gas-phase reaction As(OMe)3 → As(OMe)2 + OMe | PBE0-D3(BJ) | As-O bond distance to the departing ligand in the reactant complex: 1.790 Å | total Wiberg-Mayer bond order to the leaving ligand: 0.78 | relaxed force constant of the bond that breaks: 328 N/m | total Bader charge of the departing ligand in the reactant complex: -0.61 e | electronic dissociation energy to unrelaxed fragments: 329 kJ mol⁻¹
gas-phase reaction AsH2(OSiMe3) → AsH2 + OSiMe3 | PBE0-D3(BJ) | As-O bond distance to the departing ligand in the reactant complex: 1.780 Å | total Wiberg-Mayer bond order to the leaving ligand: 0.83 | relaxed force constant of the bond that breaks: 360 N/m | total Bader charge of the departing ligand in the reactant complex: -0.61 e | electronic dissociation energy to unrelaxed fragments: 336 kJ mol⁻¹